1. amorphous In-Ga-Zn-O (In:Ga:Zn = 1:3:2), O atom (bonded to 2 In and 1 Ga at 1.78 to 2.13 Å), defect-free, quenched sample 8: r2SCAN (remark: such values missed their lab check; a learned potential made the glass) quadrupole coupling C_Q of ¹⁷O 5.76 MHz, field-gradient asymmetry η 0.42
2. otherwise clean GaAs(001)-β2(2×4), reaction H2(g) + CH3* → H* + CH4(g) (exchange with a surface group; the molecule's H atom bonds to the surface group's C atom, and the rest of the molecule stays on the surface) at a surface Ga atom at the trench's edge, a neighbouring As bears H, 2.55 nm² cell: r2SCAN+rVV10 (remark: not checked against measurements) activation barrier (from the adsorbed state) 1.44 eV, transition-state energy (relative to the separated reactants) 1.35 eV, reverse barrier (from the adsorbed products) 1.38 eV, overall barrier (largest rise from any state to a later one, desorption included) 1.44 eV